Calculated properties

hydroxylated monoclinic HfO2 (-111) facet with 2.3 terminal OH and 2.3 μ-OH groups per nm², Cl atom (in Cl3Ge; bonded to Ge, and to Hf of the surface; one of 2 alike) of reacted GeCl4 (split into Cl3Ge (on Hf and O) and Cl (on Hf)), coverage 0.76 per nm²
functional: PBEsol ΔSCF on r²SCAN+rVV10 geometries
remark: its lab check passed, but had no case like this; other products may be lower
core-level Cl 2p3/2 binding energy (from the vacuum level of the adsorbate-free surface, calibrated to one measured line): 203.77 eV